Simulation summary

Q: What does PBE give for rock salt silver fluoride [Fm-3m]?
A: The unit-cell parameter a is 5.019 Å, the ρ is 6.664 g cm⁻³, the average nearest-neighbor distance is 2.510 Å, the shortest Ag nearest-neighbour distance is 2.510 Å and the longest Ag–X distance (X = first-shell neighbor) is 2.510 Å.
Experimentally, AgF (Fm-3m) has a = 4.92 Å (rocksalt, 298 K) and a density of 7.076 g/cm³ (rock salt (B1)).

Q: What does PBE give for In2GaAlAs4 [P3m1]?
A: The unit-cell parameter a is 4.202 Å, the cell length c is 13.88 Å, the ρ is 4.898 g cm⁻³ and the average nearest-neighbor distance is 2.550 Å.

Task: estimate the LDA result for hexagonal Cr3Co3Ir2 [P-6m2] (under biaxial strain of +1.6% in the (0001) plane).
Answer: unit-cell parameter a 5.156 Å, cell length c 3.973 Å, ρ 13.02 g cm⁻³, average nearest-neighbor distance 2.465 Å, shortest Co nearest-neighbour distance 2.447 Å and longest Co–X distance (X = first-shell neighbor) 2.661 Å

Q: What does PBEsol give for orthorhombic LiGaVS4 [Imma] (under biaxial strain of +2% in the (100) plane)?
A: The unit-cell parameter a is 6.556 Å, the lattice constant b is 7.342 Å, the cell length c is 10.62 Å, the ρ is 3.324 g cm⁻³, the average nearest-neighbor distance is 2.380 Å and the shortest S nearest-neighbour distance is 2.367 Å.

Q: What does PBEsol give for tetragonal ordered Mg0.5Zn0.5O [P4/mmm] (-3% strain applied along the [110] axis)?
A: The unit-cell parameter a is 2.975 Å, the cell length c is 4.279 Å, the ρ is 5.338 g cm⁻³, the average nearest-neighbor distance is 2.060 Å, the shortest Zn nearest-neighbour distance is 2.060 Å and the longest Zn–X distance (X = first-shell neighbor) is 2.147 Å.

Q: What does PBE give for rhombohedral ordered Ga0.25Al0.75Sb [R3m]?
A: The unit-cell parameter a is 4.405 Å, the cell length c is 43.12 Å, the ρ is 4.383 g cm⁻³, the average nearest-neighbor distance is 2.696 Å, the shortest Ga nearest-neighbour distance is 2.692 Å and the longest Ga–X distance (X = first-shell neighbor) is 2.696 Å.

Q: What does PBEsol give for monoclinic SnGe2SiO8 [C2/m] (-0.5% strain applied along the [001] axis)?
A: The unit-cell parameter a is 8.818 Å, the lattice constant b is 5.874 Å, the cell length c is 4.461 Å, the ρ is 6.038 g cm⁻³, the average nearest-neighbor distance is 1.845 Å and the shortest O nearest-neighbour distance is 1.776 Å.

Task: estimate the PBE result for Co4W4Si7 [I4/mmm].
Answer: unit-cell parameter a 12.34 Å and cell length c 4.923 Å

Task: estimate the PBE result for monoclinic Ta3Nb2VN6 [Pm] (under biaxial strain of -2% in the (100) plane).
Answer: unit-cell parameter a 5.880 Å, lattice constant b 2.874 Å, cell length c 7.481 Å, ρ 11.59 g cm⁻³, average nearest-neighbor distance 2.151 Å and shortest Nb nearest-neighbour distance 2.158 Å

Task: estimate the PBE result for hexagonal Cu2CdSn [P-6m2] (under biaxial strain of +2.4% in the (11-20) plane).
Answer: unit-cell parameter a 4.236 Å, cell length c 5.123 Å, ρ 7.734 g cm⁻³, average nearest-neighbor distance 2.639 Å, shortest Sn nearest-neighbour distance 2.724 Å and longest Sn–X distance (X = first-shell neighbor) 2.726 Å

Task: estimate the PBE result for cubic MgZnAl4O8 [F-43m] (under 20 GPa pressure).
Answer: unit-cell parameter a 7.932 Å, ρ 4.334 g cm⁻³, average nearest-neighbor distance 1.886 Å, shortest Al nearest-neighbour distance 1.882 Å, longest Al–X distance (X = first-shell neighbor) 1.887 Å and relative change in volume ΔV/V_0 -8.557 %

Q: What does PBE+D3(BJ) give for CdSnO2 [P4mm]?
A: The unit-cell parameter a is 3.968 Å, the ρ is 6.416 g cm⁻³ and the average nearest-neighbor distance is 2.221 Å.